First-principles data

| formula | system | theory | remark | Em(Ta_Mo–V_Mo) along [-111] [eV] | Em(Ta_Mo–V_Mo) along [1-12] [eV] | energy barrier for Ta interstitial or interstitialcy migration along [-111] [eV] | energy barrier for Ta interstitial or interstitialcy migration along [1-12] [eV] |
|---|---|---|---|---|---|---|---|
| Ta interface diffusion at the Mo(110) ∥ β-Si3N4(0001) CSL interface | matched at 15:2 surface cells, rotated by 19.5°, Si3N4 strained by 3.6% and 1.5% | RPBE | the same calculation in r2SCAN missed its lab check; an idealized interface | 2.99 | 2.99 | 4.51 | 4.36 |